Simulation summary

We ran DD-r²SCAN on Sb at the Al position in sapphire (Al2O3) (net spin 1 μB at charge -1 and 0 μB at charge -2) and found that its mass-weighted displacement ΔQ between the charge states (-1/-2) is 2.65 amu^½ Å and its largest displacement of an atom between the charge states (-1/-2) is 0.31 Å.

When Re on Si's site in α-quartz SiO2 in P3221 (net spin 4 μB at charge -1 and 3 μB at charge -2, in a metastable form at charge -2) is calculated with DD-r²SCAN (remark: the spin is unsure), the mass-weighted displacement ΔQ between the charge states (-1/-2) is 10.12 amu^½ Å and the largest displacement of an atom between the charge states (-1/-2) is 0.85 Å.

We ran DD-r²SCAN on a N-on-Al antisite defect in 2H-AlN (net spin 1 μB at charge +1 and 0 μB at charge 0) and found that its mass-weighted displacement ΔQ between the charge states (+1/0) is 1.97 amu^½ Å and its largest displacement of an atom between the charge states (+1/0) is 0.45 Å.

We ran HISS on Cr on Zr's site in monoclinic ZrO2 in P21/c (net spin 1 μB at charge +1 and 2 μB at charge 0) and found that its mass-weighted displacement ΔQ between the charge states (+1/0) is 3.00 amu^½ Å and its largest displacement of an atom between the charge states (+1/0) is 0.28 Å.

When a defect pair of Li at the Ga position and a vacancy on the N sublattice in wurtzite GaN (net spin 1 μB at charge 0 and 0 μB at charge -1, in a metastable form at charge -1) is calculated with DFT-HSE06 (remark: one charge is never the lowest (negative U)), the mass-weighted displacement ΔQ between the charge states (0/-1) is 3.71 amu^½ Å and the largest displacement of an atom between the charge states (0/-1) is 0.27 Å.

We ran DD-r²SCAN on Pd at the Si position in β-Si3N4 (net spin 1 μB at charge -3 and 0 μB at charge -4) (remark: an unsure charge correction) and found that its mass-weighted displacement ΔQ between the charge states (-3/-4) is 5.02 amu^½ Å and its largest displacement of an atom between the charge states (-3/-4) is 0.41 Å.

When Ni at the Si position in 4H-SiC (on the hexagonal site of Si, net spin 1 μB at charge +1 and 2 μB at charge 0) is calculated with DFT-HSE06, the mass-weighted displacement ΔQ between the charge states (+1/0) is 0.75 amu^½ Å and the largest displacement of an atom between the charge states (+1/0) is 0.06 Å.

When the Hf self-interstitial in monoclinic HfO2 in P2_1/c (net spin 1 μB at charge +1 and 0 μB at charge 0, in a metastable form at charge +1) is calculated with DFT-HSE06, the mass-weighted displacement ΔQ between the charge states (+1/0) is 3.13 amu^½ Å and the largest displacement of an atom between the charge states (+1/0) is 0.15 Å.

When a defect pair of substitutional S and an interstitial C atom in Si-I (net spin 1 μB at charge +1 and 0 μB at charge 0) is calculated with DD-r²SCAN (remark: the same atoms are lower as another defect), the mass-weighted displacement ΔQ between the charge states (+1/0) is 0.94 amu^½ Å and the largest displacement of an atom between the charge states (+1/0) is 0.07 Å.

We ran DFT-HSE06 on an O vacancy near the interface of SiO2 on Si0.5Ge0.5(001) strained to Si (2.1 Å into the amorphous SiO2 from interface 2, at a site bonded to 2 Si) (remark: one site in one model; one charge is only metastable; the defect moves or rebonds away from this site; this method missed its lab check; includes rebonding) and found that its mass-weighted displacement ΔQ between the charge states (+2/0) is 14.5 amu^½ Å.

When N on O's site in β-Ga2O3 in C2/m (on the O site with 3 Ga neighbours at a mean 1.91 Å, net spin 1 μB at charge +2 and 0 μB at charge +1, in a metastable form at charge +1) is calculated with HISS, the mass-weighted displacement ΔQ between the charge states (+2/+1) is 4.76 amu^½ Å and the largest displacement of an atom between the charge states (+2/+1) is 0.46 Å.

When V_Si near the HfO2/Si(001) interface (0.3 Å into the Si from interface 1, the upper (001) face of Si against HfO2, at a site bonded to 2 O + 2 Si) is calculated with DFT-HSE06 (remark: one site in one model; one charge is only metastable; includes a wider rearrangement of the stack; not converged with the cell's size; this method missed its lab check; includes rebonding), the mass-weighted displacement ΔQ between the charge states (0/-1) is 15.5 amu^½ Å.

We ran DFT-HSE06 on a-Al2O3/a-InGaZn4O7 interface with a nearby oxygen vacancy (0.2 Å into the amorphous InGaZn4O7 from interface 2, at a site bonded to 1 Al + 1 In + 1 Zn) (remark: one site in one model; the glass itself may hold the carrier; a lower structure may be missing; this method missed its lab check; includes rebonding) and found that its mass-weighted displacement ΔQ between the charge states (+2/0) is 17.6 amu^½ Å.

When Pt at the Si position in zincblende SiGe (an ordered alloy, net spin 2 μB at charge 0 and 1 μB at charge -1) is calculated with DD-r²SCAN (remark: the same atoms are lower as another defect; the spin is unsure), the mass-weighted displacement ΔQ between the charge states (0/-1) is 3.19 amu^½ Å and the largest displacement of an atom between the charge states (0/-1) is 0.15 Å.

We ran HISS on W at the In position in ZnGaInO4 in P2/m (with its cations ordered, on the In site with 6 O neighbours at a mean 2.19 Å, net spin 1 μB at charge +2 and 2 μB at charge +1) and found that its mass-weighted displacement ΔQ between the charge states (+2/+1) is 1.94 amu^½ Å and its largest displacement of an atom between the charge states (+2/+1) is 0.13 Å.

We ran DD-r²SCAN on an interstitial Zn atom in diamond-cubic Ge in Fd-3m (net spin 0 μB at charge +2 and 1 μB at charge +1) and found that its mass-weighted displacement ΔQ between the charge states (+2/+1) is 0.55 amu^½ Å and its largest displacement of an atom between the charge states (+2/+1) is 0.01 Å.

We ran DFT-HSE06 on S at the O position in bixbyite In2O3 in Ia-3 (net spin 0 μB at charge +4 and 1 μB at charge +3, in a metastable form at charge +4) (remark: the same atoms are lower as another defect; one charge is never the lowest (negative U)) and found that its mass-weighted displacement ΔQ between the charge states (+4/+3) is 7.59 amu^½ Å and its largest displacement of an atom between the charge states (+4/+3) is 0.84 Å.

We ran HISS on an As-on-In antisite defect in CuAu-I ordered GaInAs2 in P-4m2 (net spin 0 μB at charge +2 and 1 μB at charge +1) and found that its mass-weighted displacement ΔQ between the charge states (+2/+1) is 2.20 amu^½ Å and its largest displacement of an atom between the charge states (+2/+1) is 0.10 Å.

When C on Si's site near the interface of SiO2 on 4H-SiC(1-100) (2.8 Å into the 4H-SiC from interface 1, at a site bonded to 4 C) is calculated with DFT-HSE06 (remark: one site in one model; one charge is only metastable; not converged with the cell's size; this method missed its lab check; includes rebonding), the mass-weighted displacement ΔQ between the charge states (0/-2) is 6.4 amu^½ Å.

We ran DFT-r2SCAN on Ga on Hf's site in HfZrO4 in Pc (net spin 0 μB at charge -1 and 1 μB at charge -2) (remark: one charge is never the lowest (negative U); one charge would lose its carrier to a band) and found that its mass-weighted displacement ΔQ between the charge states (-1/-2) is 3.16 amu^½ Å and its largest displacement of an atom between the charge states (-1/-2) is 0.45 Å.

We ran DFT-HSE06 on a Si dangling bond (backed by three O) near the interface of SiO2 on Si(111) (model 2) (1.2 Å into the amorphous SiO2 from interface 1) (remark: one site in one model; this method missed its lab check; includes rebonding) and found that its mass-weighted displacement ΔQ between the charge states (+1/0) is 9.5 amu^½ Å.

We ran HISS on Os on C's site in C in Fd-3m (net spin 1 μB at charge +1 and 0 μB at charge 0) and found that its mass-weighted displacement ΔQ between the charge states (+1/0) is 0.20 amu^½ Å and its largest displacement of an atom between the charge states (+1/0) is 0.01 Å.

We ran DFT-HSE06 on interstitial H near the interface of pseudomorphic Si0.5Ge0.5 on Si(001) (8.1 Å into the Si0.5Ge0.5 from interface 1, bonded to 1 Ge + 1 Si at charge +1, bonded to 1 Si at charge -1) (remark: one site in one model; this method missed its lab check; includes rebonding) and found that its mass-weighted displacement ΔQ between the charge states (+1/-1) is 7.4 amu^½ Å.

We ran DFT-HSE06 on an O vacancy near the interface of Al2O3 on cation-terminated In0.5Ga0.5As(001) (0.0 Å into the amorphous Al2O3 from interface 2, the lower cation-terminated (001) face of In0.5Ga0.5As against Al2O3, at a site bonded to 1 Al + 1 Ga + 1 In) (remark: one site in one model; one charge is only metastable; not converged with the cell's size; a lower structure may be missing; this method missed its lab check; includes rebonding) and found that its mass-weighted displacement ΔQ between the charge states (+2/0) is 11.7 amu^½ Å.